Calculated properties

When a surface Ti atom (bonded to 5 N, and to O of the adsorbate; 0.2 Å above the adsorbate-free surface's top heavy atom) beside intact adsorbed butanal on bare (100) face of TiN (adsorbate coverage of 0.86 per nm²) is calculated with r2SCAN+rVV10, the distance from Ti to its nearest bonded N neighbour is 2.13 angstrom, the d_max(Ti–N) is 2.30 angstrom and the length of the Ti-O bond to the adsorbed species is 1.83 angstrom. We ran r2SCAN+rVV10 on a Ti atom (bonded to 4 N, and to O of the surface) of intact adsorbed Ti(NMe2)4 on clean amorphous InGaZnO4 surface (adsorbate coverage of 0.86 per nm²) (remark: one small patch, and a learned potential made the glass; at best metastable, as a reacted form is lower) and found that its distance from Ti to its nearest bonded N neighbour is 1.89 angstrom, its d_max(Ti–N) is 2.20 angstrom, its d(Ti–O_surf) is 2.00 angstrom and its Δz above the uppermost heavy atom of the adsorbate-free surface is 1.0 angstrom. We ran r2SCAN+rVV10 on a Ti atom (in C4H14N3Ti; bonded to 3 N, and to N of the surface) of the adsorbed product of the step N-Ti(NMe2)3* + NH3 → N-Ti(NH2)(NMe2)2* + HNMe2 (earlier: Ti(NMe2)4 binds at N-H and loses NMe2 as HNMe2) on Si3N4(0001) (β phase, NH2: 6.0 nm⁻², NH: 6.0 nm⁻²) (adsorbate coverage of 0.67 per nm²) (remark: the product may have lower forms) and found that its distance from Ti to its nearest bonded N neighbour is 1.89 angstrom, its d_max(Ti–N) is 1.92 angstrom, its d(Ti–N_surf) is 1.93 angstrom and its Δz above the uppermost heavy atom of the adsorbate-free surface is 1.9 angstrom. When a Ti atom (bonded to 4 N) of gaseous tetrakis(diethylamido)titanium (Ti(NEt2)4) (isolated molecular species) is calculated with r2SCAN+rVV10, the distance from Ti to its nearest bonded N neighbour is 1.91 angstrom and the d_max(Ti–N) is 1.92 angstrom.